{"formula": "wurtzite BeO", "sg": "P63mc", "case": "Si substitutional on Be, net charge +2 e", "xc": "HSE06 (partly with r2SCAN force constants) + T-matrix", "remark": "not checked against measurements; the defect's scattering is probably a little low; a charged defect's resonance can depend on the cell's size", "lowest resonant phonon-scattering frequency (sharp or broad, from the scattering phase shifts) [THz]": 9.5}
{"formula": "unmodified nickel (111)", "case": "ordered monolayer of the phosphonic acid C11H26NO3P (R-PO(OH)2 → RPO3H* + ½ H2, R = 11-aminoundecyl)", "xc": "optB88-vdW on rev-vdW-DF2 geometries", "remark": "not checked against measurements; a small difference, which magnifies errors", "reaction energy per added molecule (on going from 3.21 to 3.85 per nm², negative if favourable) [eV]": -2.6, "reaction energy per added molecule (on going from 3.85 to 4.81 per nm², negative if favourable) [eV]": -3.3}
{"formula": "surface reaction Al(CH3)2Cl_ad → Al(CH3)2_ad + Cl_ad on Al-terminated RuAl(100) in the presence of 16.7 coadsorbed O per nm²", "case": "slab area 1.07 × 10⁻¹⁴ cm² per cell", "xc": "harmonic transition-state theory on r2SCAN+rVV10//rev-vdW-DF2", "remark": "the same calculation in rev-vdW-DF2 missed its lab check on clean surfaces' barriers; the layer has a lower arrangement that the search missed; the surface itself rearranges; counts from the reactant's rearranged layer; any barrier to entering the layer is left out; may be too fast, as any rise to the separated fragments isn't counted", "log10 of the reaction probability per collision from the gas (300 °C, if the layer doesn't block it)": 0.0}
{"formula": "the aqueous cleavage of the Ga-O bond of Ga(OH)2(H2O)-OSi(OH)3 (a cluster model of a silicate of Ga) by H3PO4", "case": "3 further explicit waters, etchant at 1 mol/L, a path on which the metal first binds the new group", "xc": "LC-ωPBE-D3(BJ)/SMD//B3LYP-D4", "remark": "this method missed its lab check; includes the metal's uptake of water; the metal may hold too few waters; forms with a further bridge, which can be much lower, were left out", "Gibbs energy of the reactant complex relative to the separated reactants (25 °C) [kJ/mol]": -21.6, "Gibbs energy of the first intermediate relative to the separated reactants (with the bond whole and a new group other than water on the metal, 25 °C) [kJ/mol]": 3.1, "Gibbs energy of the second transition state relative to the separated reactants (H transfer, 25 °C) [kJ/mol]": 1.8, "Gibbs energy of the second intermediate relative to the separated reactants (with the bond whole and a new group other than water on the metal, 25 °C) [kJ/mol]": -35.0, "Gibbs energy of the third intermediate relative to the separated reactants (with the bond whole and a new group other than water on the metal, 25 °C) [kJ/mol]": -18.3, "Gibbs energy of the fourth transition state relative to the separated reactants (Ga-O breaks, 25 °C) [kJ/mol]": -9.6}